Task: estimate the r2SCAN meta-GGA result for Ca₃GeS₄ [#25].
Answer: ΔH_f -1.89 eV atom⁻¹

Task: estimate the HISS+SOC result for ZrTiAu [#107].
Answer: average DOS within approximately ±0.2 eV of the Fermi level 0.261 states/eV per atom and average electron speed at the Fermi level 5.584 10⁵ m/s

Q: What does GGA-PBEsol give for LuCuSn [P63mc]?
A: The ΔH_f is -0.59 eV atom⁻¹.

Q: What does HSE06 hybrid DFT give for RhNiCuAl₃ [#99]?
A: The ΔH_f is -0.76 eV atom⁻¹.